| Formula | Symmetry | Theory | Remark | Formation energy from the elements [eV/atom] |
|---|---|---|---|---|
| tetragonal Au2 Ca1 Sn2 | No. 139 | PBEsol+D3(BJ) | - | -0.47 |
| trigonal Mo3 Se4 Te2 | No. 164 | HSE06 | doubtful: it includes the strain energy of another functional's geometry | -0.32 |